Simulation summary

With r2SCAN with the gap of HSE06, with independent particles, we obtain for TaTiCrO₆ [P4₂nm] a k_film(365 nm) of 0.00 and a n_film(365 nm) of 2.56.
Calculations on C40 VSi₂ with r2SCAN+rVV10, with independent particles yield a k_film(365 nm) of 1.79 and a n_film(365 nm) of 3.91.
Calculations on Sc₆TeSe₅ [C2/m] with r2SCAN, with independent particles yield a k_film(365 nm) of 0.76 and a n_film(365 nm) of 2.41.
Calculations on BaLaMgRuO6 [F-43m] with r2SCAN with the gap of HSE06, with independent particles yield a k_film(365 nm) of 0.41 and a n_film(365 nm) of 2.24.